Calculated properties

compound  symmetry  method  result
Pt6Cu5Al intermetallic  Cmmm, orthorhombic  r²SCAN  unscreened free-carrier plasma energy ħω_p 6.04 eV; minimum unscreened plasma energy over polarizations 5.93 eV; localised surface plasmon Q factor (−ε_1/ε_2) for 633 nm light 0.39; fraction of incident sunlight absorbed by an opaque specimen 33 %; visible transmittance T_vis at a film thickness of 10 nm 27 %; width of the energy range where the principal components of Re ε differ in sign 0.00 eV
platinum boride Pt4B  R-3m, rhombohedral  r²SCAN  atomic volume 14.1 Å³/atom
lanthanum platinum arsenide LaPtAs  P63/mmc, hexagonal  r²SCAN  4s orbital population per As atom (occupied states) 1.5; As 4s-band center vs. E_F (occupied states) -11.70 eV; 4p orbital population per As atom (occupied states) 3.7; As 4p-band center vs. E_F (occupied states) -3.65 eV
rubidium yttrium actinium oxide Rb4YAc3O8  R-3m, rhombohedral  r2SCAN shifted to the HSE06 gap with spin–orbit coupling  direct optical absorption onset E_onset at 1 μm⁻¹ 4.46 eV; theoretical absorption edge offset above E_g 0.54 eV; direct optical absorption onset E_onset at 10 μm⁻¹ 5.20 eV; 589 nm absorption coefficient due to k-conserving transitions 0.00 per μm; ideal solar cell efficiency for a 0.5 μm thick absorber with direct absorption only 0.0 %
silver manganese fluoride Ag2MnF8  P-3m1, trigonal  r2SCAN+U  atomic volume 13.4 Å³/atom
AgGaIBr3  P1, triclinic  r2SCAN+rVV10  nearest-neighbour Ga–Br distance 2.35 angstrom; nearest-neighbour Ga–I distance 2.55 angstrom; nearest-neighbour Ag–Br distance 2.69 angstrom
titanium ruthenium arsenide Ti2Ru3As2  R3m, rhombohedral  r²SCAN  electron effective mass m* 0.79 m0
Sc2Pt2Ag intermetallic  P4/mbm, tetragonal  r²SCAN  resistivity × MFP, worst axis 14.6 ×10⁻¹⁶ Ω m²
BaRuZnGa2 intermetallic  P4/mmm, tetragonal  r²SCAN  EFG tensor eigenvalue V_zz for Ba 0.99 ×10²¹ V/m²; η of the EFG at Ba 0.00; magnitude of the Ba quadrupole coupling constant 5.62 MHz; highest zero-field quadrupole resonance frequency of the Ba nuclei 2.81 MHz; EFG tensor eigenvalue V_zz for Ru -1.37 ×10²¹ V/m²; η of the EFG at Ru 0.00
thallium copper rhodium chloride TlCuRhCl6  C2, monoclinic  r2SCAN+U+rVV10  E_hull 55 meV/atom; theoretical density 4.21 g/cm^3; SOC-corrected formation energy -0.831 eV atom⁻¹
BaMg2RhZn  P4/mmm  r²SCAN  resistivity × MFP, worst axis 18.0 ×10⁻¹⁶ Ω m²
CaPd5P2  Immm  r²SCAN  mean Bader charge on calcium atoms 1.47 e; mean Bader charge on palladium atoms -0.21 e; mean Bader charge on phosphorus atoms -0.22 e
barium chromium oxide Ba5Cr5O14  C2/m, monoclinic  r2SCAN+U  electron effective mass m_e* along the b direction 2.5 m0; effective mass of electrons along the crystallographic a axis 6.8 m0
Y3Pd4Zn2 intermetallic  C2/m, monoclinic  r²SCAN  atomic volume 19.9 Å³/atom
Sc5AuZn4 intermetallic  P4/mmm, tetragonal  r²SCAN  mean atoms-in-molecules (AIM) basin volume for Sc 12.0 Å³; mean atoms-in-molecules (AIM) basin volume for Au 28.4 Å³; mean atoms-in-molecules (AIM) basin volume for Zn 24.5 Å³
C14H16N2O3  P-1, triclinic  r2SCAN+rVV10  electron effective mass m* 6.70 m0
zirconium titanium telluride ZrTi2Te6  P-31m, trigonal  r2SCAN+rVV10  elastic constant C11 78.8 GPa; elastic constant C12 19.2 GPa; elastic constant C13 15.1 GPa; elastic constant C33 35.9 GPa; elastic constant C44 15.1 GPa; elastic constant C15 5.2 GPa
potassium calcium actinium selenide KCa2AcSe4  P2/m, monoclinic  r2SCAN+rVV10  conduction-band density-of-states effective mass 0.69 m0; effective density of states for electrons at room temperature 1.4e+19 per cm³; energy separation between the two lowest conduction bands 1.61 eV; hole mass 0.91 m0; m*_DOS,h 0.98 m0; effective density of states for holes at room temperature 2.4e+19 per cm³
SrAl5 intermetallic  P6/mmm, hexagonal  r²SCAN  3p orbital population per Al atom (occupied states) 2.3; Al 3p-band center vs. E_F (occupied states) -3.52 eV
Na4PmTb3S8  R-3m  r²SCAN  electron effective mass m* 0.59 m0
Sr3In3Sn intermetallic  C2/m, monoclinic  r²SCAN  PDOS(E_F) of strontium 4d orbitals per eV per atom of Sr 0.38; PDOS(E_F) of indium 5s orbitals per eV per atom of In 0.034; PDOS(E_F) of indium 5p orbitals per eV per atom of In 0.45; PDOS(E_F) of tin 5s orbitals per eV per atom of Sn 0.033; PDOS(E_F) of tin 5p orbitals per eV per atom of Sn 0.17
potassium silver plutonium oxide K3AgPu2O9  P-3m1, trigonal  r²SCAN  formation energy from the elements -2.11 eV atom⁻¹
strontium gallium tantalum oxide Sr4GaTaO8  Cmmm, orthorhombic  r2SCAN shifted to the HSE06 gap  refractive index in the long-wavelength limit 1.92; clamped-ion dielectric permittivity ε(∞) 3.69; n at 589 nm 1.96; birefringence Δn at long wavelengths 0.004; refractive-index anisotropy at 589 nm 0.002; constringence 39
SrYPt2Ga2  P-3m1  r²SCAN  4d orbital population per Y atom (occupied states) 2.1; Y 4d-band center vs. E_F (occupied states) -3.06 eV; 5d orbital population per Pt atom (occupied states) 9.1; Pt 5d-band center vs. E_F (occupied states) -3.37 eV; 4s orbital population per Ga atom (occupied states) 1.3; Ga 4s-band center vs. E_F (occupied states) -6.54 eV
Zr5InGa2 intermetallic  I4/mcm, tetragonal  r²SCAN  4s orbital population per Ga atom (occupied states) 1.1; Ga 4s-band center vs. E_F (occupied states) -6.46 eV; 4p orbital population per Ga atom (occupied states) 2.4; Ga 4p-band center vs. E_F (occupied states) -2.01 eV
scandium iron arsenide Sc6FeAs2  P-62m, hexagonal  r²SCAN  mean atoms-in-molecules (AIM) basin volume for Sc 13.4 Å³; mean atoms-in-molecules (AIM) basin volume for Fe 35.2 Å³; mean atoms-in-molecules (AIM) basin volume for As 31.9 Å³
CoZnIn  Pmmm  r²SCAN  nearest-neighbour Co–Zn distance 2.50 angstrom; nearest-neighbour Co–In distance 2.61 angstrom
FeRu3  Pmm2  r²SCAN  mean atoms-in-molecules (AIM) basin volume for Fe 10.2 Å³; mean atoms-in-molecules (AIM) basin volume for Ru 14.1 Å³
C10H6N2O2  P-1, triclinic  r2SCAN+rVV10  theoretical lowest direct bandgap 2.04 eV
Sc3ZrSn2 intermetallic  P-4m2, tetragonal  r²SCAN  mean atoms-in-molecules (AIM) basin volume for Sc 13.8 Å³; mean atoms-in-molecules (AIM) basin volume for Zr 23.7 Å³; mean atoms-in-molecules (AIM) basin volume for Sn 38.9 Å³
Am2Pd2Zn  Immm  r²SCAN  volume-specific absorption cross-section σ_abs/V of a small sphere in H₂O (400–700 nm) 22 μm²/μm³; volume-specific absorption cross-section σ_abs/V of a small sphere in H₂O (700–1350 nm) 6.1 μm²/μm³
Sc6Mg2CN  Fm-3m, cubic  r²SCAN  reflectance (λ = 450 nm) 43 %; reflectance (λ = 550 nm) 47 %; reflectance (λ = 633 nm) 45 %; reflectance (λ = 650 nm) 45 %